Calculated properties

## Hf4ZrS10 (C2/m), +3% shear strain between [010] and [001]
r²SCAN+D3(BJ) results
hole mass (harmonic mean over directions): 0.790 m_e
energy relative to the unstrained cell: 3.448 meV/atom
shear stress: 1.653 GPa

## zirconium platinum sulfide ZrPtS4 (P2/m)
rVV10 results
volume: 21.1 Å³/atom

## CoNiIn6 intermetallic (P4/mmm)
r²SCAN results
density of states within about 0.2 eV of the Fermi level: 0.538 states/eV per atom
spin polarisation near the Fermi level: -24.32 %
largest spin moment on one atom: 1.273 μB

## CrRh5 intermetallic (P4/mmm), uniaxial strain ∥ [100]: -2.4%
MS-B86bl results
density of states within about 0.2 eV of the Fermi level: 1.043 states/eV per atom
energy relative to the unstrained cell: 12.81 meV/atom
uniaxial stress, positive in tension: -12.81 GPa

## V3SbRh12 (Im-3m)
mBEEF results
remark: doubtful: it includes the strain energy of another functional's geometry
formation energy: -0.44 eV/atom

## Rb3NbO4 (I-42m), +4.5% biaxial strain in the (100) plane, other dimensions held
GW (G0W0 from PBEsol) results
theoretical band gap: 4.81 eV

## Ba2Pd2Ag intermetallic (C2/c), fixed Sr2Pd2Ag cell
PBEsol results
bulk modulus: 73 GPa

## Os4Au5 intermetallic (I4/mmm)
PET-OMat-S (machine-learned potential) results
elastic constant C44: 88.58 GPa
Poisson's ratio (Hill average): 0.362
longitudinal speed of sound in a polycrystal: 3.809 km/s
transverse speed of sound in a polycrystal: 1.773 km/s
elastic Debye temperature: 234.3 K